Calculated properties

With DD-RSH-CAM, we obtain for Bi on Hf's site in HfZrO4 (Cmmm) a shortest Bi–O bond length, q = +1 of 2.07 Å, a Δr(Bi) from the lattice site, q = +1 of 0.00 Å, a shortest Bi–O bond length, q = -1 of 2.26 Å and a Δr(Bi) from the lattice site, q = -1 of 0.00 Å.